Cr2SbTe6(11-20) (P-31m), d_slab = 3.5 Å by HSE (remark: not the ground state) => net moment 0.78 μB/atom
Sc5AgSe8 (I-4m2), Al substituting for Sc (4-fold site), 1 in 10 by r2SCAN-L (remark: doubtful: it includes the strain energy of another functional's geometry) => substitution energy 1.84 eV
La2ScPdO6 (C2/m) by HSE => density of states within about 0.4 eV of the Fermi level 0.239 states/eV per atom
RbYIn2Cl6 (R3), S substituting for Cl (site 2 of 2), 1 in 24 by GGA-PBEsol => net spin moment of the cell 1 μB, largest spin moment on one atom 0.247 μB
AgCuHgSnS4 (I-4) by r2SCANh => calculated widest gap near the Fermi level 0.702 eV, calculated gap between filled and empty levels 0.702 eV
ZnCdHg2S3Se (Pm) by r²SCAN => mean electron mass 0.07 m_e
Zr3Pd5 (P4/mmm), Cd-on-Pd substitution (Cd_{Pd}) (site 2 of 3), site fraction 1/20 by r²SCAN => lattice constant a 3.469 Å, lattice constant c 11.78 Å, mean distance from the doped site to its 10 nearest neighbours 2.880 Å, change in volume per atom 0.894 %
ZrTaC2 (P3m1), neutral Zr vacancy (site 3 of 3), 36-atom cell, from the pure elements by PET-MAD-S 1.6 (machine-learned potential) => defect formation energy 7.68 eV
ZrCu4Al8 (Immm), neutral Cu vacancy defect (Vac_{Cu}), 26-atom cell, chemical potentials of the pure elements by HSE (remark: doubtful: it includes the strain energy of another functional's geometry) => defect formation energy 0.70 eV
YScCSe (P63mc), (11-20) surface, 9.0 Å film by GGA-PBEsol => electron affinity 3.67 eV
CoPt2Pd (P4/mmm) by r²SCAN => lattice constant a 2.714 Å, lattice constant c 7.718 Å, density 16.22 g/cm³, mean distance to the nearest neighbour 2.646 Å, shortest distance between two atoms 2.623 Å
RbCrVCl6(11-20) (P312), d_slab = 9.3 Å by LDA (remark: doubtful: it includes the strain energy of another functional's geometry) => surface energy 0.44 J/m2
Sr2CaP2O8 (R-3m) by r²SCAN => volume 12.4 Å³/atom
SrMnNiAs2(100) (I-4m2), d_slab = 4.0 Å by PBEsol+DMFT => largest lasting moment of a d shell in the paramagnet 3.443 μB, largest instantaneous moment of a d shell 3.610 μB
CoSi4 (P3121), neutral Co vacancy defect (Vac_{Co}), 30 atoms/cell by LDA (remark: doubtful: the average over energy may be far from the value at the Fermi level itself, and can even change the other way) => density of states within about 0.4 eV of the Fermi level 0.294 states/eV per atom
MnGaSi (I4/mmm) by r²SCAN => lattice constant a 2.941 Å, lattice constant c 18.32 Å, density 6.403 g/cm³, mean distance to the nearest neighbour 2.398 Å, shortest distance between two atoms 2.335 Å
Pb2CdS3 (Imm2) by SCAN+rVV10 => mean electron mass 0.24 m_e
HgPb2Br4(110) (C2/m), d_slab = 4.2 Å by HSE => calculated smallest direct gap 3.128 eV
CoPt (P-3m1), (10-10) surface, 9.2 Å film by BEEF-vdW (remark: doubtful: the cells may differ in a second way, such as a distortion that only some of them made, so their differences needn't come from the stated change) => work function 5.43 eV
MgCeCu2 (P63/mmc) by GGA-PBEsol => density of states within about 0.2 eV of the Fermi level 1.877 states/eV per atom
NbAu (Cmme) by GGA-PBEsol => bulk modulus 185 GPa
LaYbH2O4 (Pm) by GGA-PBEsol => volume 11.5 Å³/atom
Hf2RhAu3 (P4mm), (110) surface, 4.9 Å film by r²SCAN (remark: doubtful) => density of states within about 0.2 eV of the Fermi level 0.610 states/eV per atom
TiTa4Nb5(110) (P4/mmm), d_slab = 9.3 Å by rev-vdW-DF2 (remark: doubtful: it includes the strain energy of another functional's geometry) => surface energy 2.38 J/m2
VWTaC3 (P3m1), Sn-on-vanadium substitution (Sn_{V}), site fraction 1/4 by GGA-PBEsol => density of states within about 0.4 eV of the Fermi level 0.447 states/eV per atom
LaIrZn(11-20) (P-6m2), d_slab = 4.3 Å by GAM => surface energy 0.72 J/m2
CoTeBr (C2/m) by LDA => calculated smallest direct gap 0.274 eV
Cu2Sn3(0001) (P63/mmc), d_slab = 6.3 Å by r2SCAN+rVV10 => work function 4.21 eV
HfScZnAl3 (R3m) by LAK => density of states within about 0.4 eV of the Fermi level 0.540 states/eV per atom
SrAgAl5Ga (P4mm) by GGA-PBEsol => density of states within about 0.4 eV of the Fermi level 0.265 states/eV per atom, shear modulus (Hill average) 32.50 GPa, Young's modulus (Hill average) 84.12 GPa, highest zone-centre vibration of the computed cell 353.4 cm⁻¹, energy of mixing from SrAgAl6 and SrAgGa6 in the P4/mmm structure -41.68 meV/atom, Poisson's ratio (Hill average) 0.294
Mg3SnSe4 (I-42m) by PET-OMAD-S (machine-learned potential) => volume 28.7 Å³/atom
Ti2PSe2 (R-3m), free-standing 2D crystal, 2 monolayers by r2SCAN+rVV10 => work function 5.46 eV